Calculations on a C atom occupying a B lattice site in c-boron nitride (charge state -1, Cs symmetry) with r²SCAN yield an interatomic distance d_C–N from the defect C, averaged over 3 adjacent N atoms of 1.484 Å and a net spin magnetic moment of 0 Bohr magnetons.